Calculated properties

crystal & case & theory & remark & result \\
\hline
OH-terminated α-cristobalite SiO$_{2}$(101) bearing 4.9 single Si–OH groups per square nanometer & C atom (in C2H6GaN; bonded to 3 H and N; one of 2 alike) of the adsorbed product of the step O-Ga(NMe2)2* + H → O-Ga(NMe2)* + HNMe2 (earlier: Ga(NMe2)3 monomer binds at O-H and loses NMe2 as HNMe2), coverage = 0.61/nm2 & PBEsol ΔSCF on r2SCAN+rVV10 geometries & its lab check passed, but had no case like this; the product may have lower forms & BE(C 1s) relative to E$_{vac}$ of the surface prior to adsorption (single-line experimental calibration) 291.21 eV \\
amorphous Si$_{2}$N$_{2}$O terminated with 1.7 NH$_{2}$, 3.4 OH and 3.4 NH per nm² & C atom (bonded to H, O and C, and to N of the surface) of intact adsorbed butanal, coverage = 0.85/nm2 & r2SCAN ΔSCF on r2SCAN+rVV10 geometries & its lab check passed, but had no case like this; one small patch, and a learned potential made the glass; the surface is metastable, as it has a lower form & BE(C 1s) relative to E$_{vac}$ of the surface prior to adsorption (single-line experimental calibration) 292.49 eV \\
hydroxylated anatase TiO$_{2}$ (001) facet with 4.7 singly coordinated OH groups per nm² & C atom (bonded to H, O and C, and to O of the surface) of intact adsorbed butanal, coverage = 0.78/nm2 & HSE06 ΔSCF on r2SCAN+rVV10 geometries & the real surface's full reconstruction is left out; at best metastable, as a reacted form is lower; a bond of the surface opens & BE(C 1s) relative to E$_{vac}$ of the surface prior to adsorption (single-line experimental calibration) 293.88 eV \\
O-precovered Ru(0001) (0.25 ML, hcp sites, 2×2) & C atom (bonded to 3 H and C; 2.8 Å above the adsorbate-free surface's top heavy atom; one of 2 alike) of intact adsorbed Mo(NtBu)2(NMe2)2, coverage = 0.57/nm2 & RPBE ΔSCF on r2SCAN+rVV10 geometries & its lab check passed, but had no case like this & binding energy of the C 1s photoemission line (zero at the Fermi level, calibrated using one measured line) 284.53 eV \\
bare Mo(110) & C atom (bonded to 3 H and C; C-C 1.52 Å) of intact adsorbed Hf(OEt)4, coverage 0.65 per nm² & RPBE ΔSCF on r2SCAN+rVV10 geometries & its lab check passed, but had no case like this; a charge-transfer final state, so the main line may lie higher & binding energy of the C 1s photoemission line (zero at the Fermi level, calibrated using one measured line) 284.93 eV \\
clean Si$_{0.5}$Ge$_{0.5}$(100)-p(2×2) with buckled dimers & C atom (in C4H10AlO; bonded to 3 H and C; one of 2 alike) of reacted AlMe2(OiPr) (split into C4H10AlO (on Ge and Si) and CH3 (on Si)), coverage = 0.82/nm2 & r2SCAN ΔSCF on r2SCAN+rVV10 geometries & its lab check passed, but had no case like this; one random arrangement of the alloy; other products may be lower & BE(C 1s) relative to E$_{vac}$ of the surface prior to adsorption (single-line experimental calibration) 290.36 eV \\
hydroxylated α-Al$_{2}$O$_{3}$(0001) (15.3 bridging OH/nm²) & C atom (in a molecule with no bond to the surface; bonded to 3 H and C; one of 8 alike) of intact adsorbed Hf(NEt2)4, coverage = 0.73/nm2 & HSE06 ΔSCF on r2SCAN+rVV10 geometries & its lab check passed, but had no case like this & BE(C 1s) relative to E$_{vac}$ of the surface prior to adsorption (single-line experimental calibration) 289.22 eV \\
pristine Cu(100) & C atom (in C5H5Mg; bonded to H, 2 C and Mg; one of 5 alike) of reacted MgCp2 (split into C5H5Mg (on Cu) and C5H5 (on Cu)), coverage = 0.99/nm2 & r2SCAN ΔSCF on r2SCAN+rVV10 geometries & its lab check passed, but had no case like this; other products may be lower; a charge-transfer final state, so the main line may lie higher & binding energy of the C 1s photoemission line (zero at the Fermi level, calibrated using one measured line) 284.48 eV \\
Si(100)-(2×1) with one OH and one H coadsorbed on each dimer in a non-alternating arrangement along the row & C atom (in a molecule with no bond to the surface; bonded to H and 2 N) of intact adsorbed imidazole, coverage = 0.85/nm2 & HSE06 ΔSCF on r2SCAN+rVV10 geometries & the surface is metastable, as it has a lower form & BE(C 1s) relative to E$_{vac}$ of the surface prior to adsorption (single-line experimental calibration) 291.58 eV \\
hydroxylated ($\bar{1}$11) surface of monoclinic HfO$_{2}$ (2.3 terminal OH/nm², 2.3 bridging OH/nm², 2.3 H$_{2}$O/nm²) & C atom (in C12H33HfN4; bonded to 3 H and C; one of 4 alike) of reacted Hf(NEtMe)4 (turned into C12H33HfN4 (with H from the slab, on Hf and O)), coverage = 0.76/nm2 & r2SCAN ΔSCF on r2SCAN+rVV10 geometries & its lab check passed, but had no case like this; other products may be lower & BE(C 1s) relative to E$_{vac}$ of the surface prior to adsorption (single-line experimental calibration) 289.74 eV \\
(2×1)-reconstructed Ge(100) surface with each dimer atom capped by one H & C atom (in C6H18N3Sn; bonded to 3 H and N; one of 6 alike) of the adsorbed product of the step Ge-H* + Sn(NMe2)4 → Ge-Sn(NMe2)3* + HNMe2, coverage = 0.78/nm2 & HSE06 ΔSCF on r2SCAN+rVV10 geometries & its lab check passed, but had no case like this; the product may have lower forms & BE(C 1s) relative to E$_{vac}$ of the surface prior to adsorption (single-line experimental calibration) 289.78 eV \\
pristine Ta(110) & C atom (in C3H7O; bonded to 3 H and C; one of 2 alike) of reacted iPrOH (split into C3H7O (on Ta) and H (on Ta)), coverage = 0.81/nm2 & r2SCAN ΔSCF on r2SCAN+rVV10 geometries & other products may be lower & binding energy of the C 1s photoemission line (zero at the Fermi level, calibrated using one measured line) 284.85 eV \\
β-Si$_{3}$N$_{4}$ (0001) with surface densities of 6.0 nm⁻² for OH and 6.0 nm⁻² for NH & C atom (bonded to 2 H, C and Al; C-C 1.53 Å, C-Al 2.00 Å) of intact adsorbed AlEt3, coverage = 0.67/nm2 & HSE06 ΔSCF on r2SCAN+rVV10 geometries & its lab check passed, but had no case like this; the surface is metastable, as it has a lower form & BE(C 1s) relative to E$_{vac}$ of the surface prior to adsorption (single-line experimental calibration) 288.66 eV \\
bare β-Ga2O3(010) & C atom (in C4H10Al; bonded to 3 H and C; 2.5 Å above the adsorbate-free surface's top heavy atom) of reacted AlEt3 (split into C4H10Al (on Ga and O) and C2H5 (on Ga)), coverage 0.73 per nm² & HSE06 ΔSCF on r2SCAN+rVV10 geometries & its lab check passed, but had no case like this; the surface is metastable, as it has a lower form; other products may be lower & BE(C 1s) relative to E$_{vac}$ of the surface prior to adsorption (single-line experimental calibration) 290.07 eV \\
hydroxylated ($\bar{1}$11) surface of monoclinic ZrO$_{2}$ (2.3 terminal OH/nm², 2.3 bridging OH/nm², 2.3 H$_{2}$O/nm²) & C atom (in C9H24HfN3; bonded to 2 H, N and C; one of 3 alike) of the adsorbed product of the step O-H* + Hf(NEtMe)4 → O-Hf(NEtMe)3* + HNEtMe, coverage = 0.75/nm2 & r2SCAN ΔSCF on r2SCAN+rVV10 geometries & its lab check passed, but had no case like this; the product may have lower forms & BE(C 1s) relative to E$_{vac}$ of the surface prior to adsorption (single-line experimental calibration) 290.00 eV \\
bare InP(110) & C atom (in C2H6In; bonded to 3 H and In; C-In 2.16 Å) of the adsorbed product of the step InMe3 → InMe2* + Me*, coverage 0.68 per nm² & HSE06 ΔSCF on r2SCAN+rVV10 geometries & its lab check passed, but had no case like this; the product may have lower forms & BE(C 1s) relative to E$_{vac}$ of the surface prior to adsorption (single-line experimental calibration) 288.68 eV \\
pristine Ir(111) & C atom (in C8H24N4Ta; bonded to 3 H and N; one of 8 alike) of the adsorbed product of the step Ta(NMe2)5 → Ta(NMe2)4* + NMe2*, coverage = 0.98/nm2 & PBEsol ΔSCF on r2SCAN+rVV10 geometries & its lab check passed, but had no case like this; the product may have lower forms & binding energy of the C 1s photoemission line (zero at the Fermi level, calibrated using one measured line) 284.87 eV \\
pristine Pd(111) & C atom (in C5O5W; bonded to O and W, and to Pd of the surface; one of 3 alike) of reacted W(CO)6 (split into C5O5W (on Pd) and CO (on Pd)), coverage = 0.95/nm2 & RPBE ΔSCF on r2SCAN+rVV10 geometries & its lab check passed, but had no case like this; other products may be lower & binding energy of the C 1s photoemission line (zero at the Fermi level, calibrated using one measured line) 285.35 eV \\
fluorinated wurtzite ZnO(10-10), with 11.9 F per nm² & C atom (bonded to 2 O and C) of intact adsorbed acetic acid, coverage 0.75 per nm² & HSE06 ΔSCF on r2SCAN+rVV10 geometries & its lab check passed, but had no case like this; the surface is metastable, as it has a lower form; less sure, as electrons probably drifted into a level that the hole pulls down & BE(C 1s) relative to E$_{vac}$ of the surface prior to adsorption (single-line experimental calibration) 295.94 eV \\
bare Al(111) & C atom (in C6MoO5; bonded to O and Mo; one of 5 alike) of reacted Mo(CO)6 (split into C6MoO5 (on Al) and O (on Al)), coverage 0.91 per nm² & RPBE ΔSCF on r2SCAN+rVV10 geometries & its lab check passed, but had no case like this; other products may be lower & binding energy of the C 1s photoemission line (zero at the Fermi level, calibrated using one measured line) 285.94 eV \\
clean (100)-oriented MgO surface & C atom (in C4F5; bonded to 2 C and F; C-C 1.37 to 1.40 Å, C-F 1.42 Å) of reacted hexafluorobutadiene (split into C4F5 (on Mg and O) and F (on Mg)), coverage = 0.71/nm2 & PBEsol ΔSCF on r2SCAN+rVV10 geometries & its lab check passed, but had no case like this; other products may be lower & BE(C 1s) relative to E$_{vac}$ of the surface prior to adsorption (single-line experimental calibration) 290.91 eV \\
bare hexagonal La2O3(0001) & C atom (bonded to H and 2 C; one of 3 alike) of intact adsorbed aniline, coverage 0.83 per nm² & r2SCAN ΔSCF on r2SCAN+rVV10 geometries & its lab check passed, but had no case like this; a little less sure, as it converged slowly & BE(C 1s) relative to E$_{vac}$ of the surface prior to adsorption (single-line experimental calibration) 289.48 eV \\
AlN(10$\bar{1}$0) with one NH$_{2}$ on each surface Al atom and one H on each surface N atom & C atom (in C6H18N3Sn; bonded to 3 H and N; one of 6 alike) of the adsorbed product of the step N-H* + Sn(NMe2)4 → N-Sn(NMe2)3* + HNMe2, coverage = 1.08/nm2 & r2SCAN ΔSCF on r2SCAN+rVV10 geometries & its lab check passed, but had no case like this; the product may have lower forms & BE(C 1s) relative to E$_{vac}$ of the surface prior to adsorption (single-line experimental calibration) 289.30 eV \\
clean (111)-oriented Cu$_{2}$O surface & C atom (in C5H8N2; bonded to 2 N, and to O of the surface) of reacted 1,3-dimethylimidazol-2-ylidene (turned into C5H8N2O (with O from the slab, with no bond to the surface)), coverage = 0.81/nm2 & r2SCAN ΔSCF on r2SCAN+rVV10 geometries & its lab check passed, but had no case like this; another termination may be more stable; the surface is metastable, as it has a lower form; includes a rearrangement of the slab; other products may be lower; less sure, as electrons probably drifted into a level that the hole pulls down & BE(C 1s) relative to E$_{vac}$ of the surface prior to adsorption (single-line experimental calibration) 293.64 eV \\
pristine W(110) & C atom (bonded to 2 H, C and Si) of intact adsorbed Si(nPr)Cl3, coverage = 0.88/nm2 & r2SCAN ΔSCF on r2SCAN+rVV10 geometries & its lab check passed, but had no case like this; at best metastable, as a reacted form is lower & binding energy of the C 1s photoemission line (zero at the Fermi level, calibrated using one measured line) 284.72 eV \\
clean (110)-oriented GaAs surface & C atom (bonded to 3 H and Al; one of 2 alike) of intact adsorbed AlMe3, coverage = 0.74/nm2 & r2SCAN ΔSCF on r2SCAN+rVV10 geometries & its lab check passed, but had no case like this & BE(C 1s) relative to E$_{vac}$ of the surface prior to adsorption (single-line experimental calibration) 288.45 eV \\
amorphous InGaZnO4 with 6.9 OH per nm² & C atom (in C6H16HfN2; bonded to 2 H, N and C; one of 2 alike) of the adsorbed product of the step O-H* + O-Hf(NEtMe)3* → (O)2Hf(NEtMe)2* + HNEtMe (earlier: Hf(NEtMe)4 binds at O-H and loses NEtMe as HNEtMe), coverage 0.86 per nm² & HSE06 ΔSCF on r2SCAN+rVV10 geometries & its lab check passed, but had no case like this; one small patch, and a learned potential made the glass; the surface is metastable, as it has a lower form; the product may have lower forms & BE(C 1s) relative to E$_{vac}$ of the surface prior to adsorption (single-line experimental calibration) 290.70 eV \\